crystal  case  theory  remark  result
CuAu-I ordered In$_{0.5}$Ga$_{0.5}$As  pair made of an In vacancy defect and an interstitial H atom (Vac$_{In}$–H$_{i}$), In and Ga in alternate (001) planes (the real alloy is mostly random), charge -2  DFT (r2SCAN)  such values missed their lab check; one k-point can split like atoms by about 0.3 eV  As 3d XPS binding energy shift from the pristine host (initial-state approximation, one atom 2.1 Å away from the defect center) -0.17 eV; As 3d XPS binding energy shift from the pristine host (initial-state approximation, one atom 2.4 Å away from the defect center) -0.91 eV; initial-state E$_{B}$(defective) − E$_{B}$(pristine) for As 3d, averaged over 2 atoms 2.6 Å from the defect center -0.90 eV
cubic GaAs  pair made of As-site C and an As vacancy defect (CAs–VAs), charge 0  DFT (r2SCAN)  such values missed their lab check; one k-point can split like atoms by about 0.3 eV  As 3d XPS binding energy shift from the pristine host (initial-state approximation, one atom 3.2 Å away from the defect center) 0.03 eV; As 3d XPS binding energy shift from the pristine host (initial-state approximation, one atom 4.4 Å away from the defect center) -0.11 eV; As 3d XPS binding energy shift from the pristine host (initial-state approximation, one atom 4.5 Å away from the defect center) 0.17 eV; As 3d XPS binding energy shift from the pristine host (initial-state approximation, one atom 5.1 Å away from the defect center) 0.07 eV; initial-state E$_{B}$(defective) − E$_{B}$(pristine) for As 3d, averaged over 4 atoms 5.2 Å from the defect center -0.09 eV; As 3d XPS binding energy shift from the pristine host (initial-state approximation, one atom 5.4 Å away from the defect center) 0.17 eV